Calculated properties

C3P2Ta5 (R-3m, No. 166), -3% strain applied along the [0001] axis | HSE06 hybrid DFT | density of states N(E) averaged over approximately E_F ± 0.2 eV: 0.227 states/eV per atom
FeMg6Ge2 (iron magnesium germanide) (P-62m, No. 189), ε_biax = -4.5% in the (11-20) plane | BEEF-vdW | density of states N(E) averaged over approximately E_F ± 0.2 eV: 0.367 states/eV per atom | spin polarisation in the vicinity of the Fermi level: -8.83 % | maximum atom-resolved spin moment: 1.993 Bohr magnetons
Re-Au-Cu compound ReAu3Cu (C2/c, No. 15) | DFT (PBEsol) | density of states N(E) averaged over approximately E_F ± 0.2 eV: 0.821 states/eV per atom | spin polarisation in the vicinity of the Fermi level: 1.87 % | maximum atom-resolved spin moment: 0.996 Bohr magnetons
Pd3In4 (R-3m) | vdW-DF2 | density of states N(E) averaged over approximately E_F ± 0.2 eV: 0.455 states/eV per atom
FeSi-type CrGe, parallel spins | optB88-vdW+SOC | density of states N(E) averaged over approximately E_F ± 0.2 eV: 0.992 states/eV per atom | maximum atom-resolved spin moment: 0.754 Bohr magnetons | magnitude of the largest atomic orbital magnetic moment: 0.009 Bohr magnetons
L12 Ir3Sc (Pm-3m, No. 221) | rSCAN | density of states N(E) averaged over approximately E_F ± 0.2 eV: 0.983 states/eV per atom | mean Fermi velocity ⟨v_F⟩: 4.075 10⁵ m/s
NOZr3 (R-3, No. 148), [1-100]–[0001] shear strain: +2.25% | DFT-LDA | density of states N(E) averaged over approximately E_F ± 0.2 eV: 0.496 states/eV per atom
CuNb2Se6 (copper niobium selenide) (C2/m, No. 12) | MVS | density of states N(E) averaged over approximately E_F ± 0.2 eV: 0.418 states/eV per atom
Hf3Zr2N4 (hafnium zirconium nitride) (C2/m, No. 12) | DFT (PBEsol) | density of states N(E) averaged over approximately E_F ± 0.2 eV: 0.371 states/eV per atom
Cr3Si-type Nb3Si | HSE12 | density of states N(E) averaged over approximately E_F ± 0.2 eV: 0.730 states/eV per atom
Y-Hf-Al compound YHf2Al4 (I4/mmm, No. 139), ε_biax = -0.8% in the (001) plane | r2SCAN meta-GGA (remark: doubtful: the average over energy may be far from the value at the Fermi level itself, and can even change the other way) | density of states N(E) averaged over approximately E_F ± 0.2 eV: 0.691 states/eV per atom
SrCu2GeSb2 (P-3m1), +1% biaxial strain in the (0001) plane | vdW-DF-C09 | density of states N(E) averaged over approximately E_F ± 0.2 eV: 0.130 states/eV per atom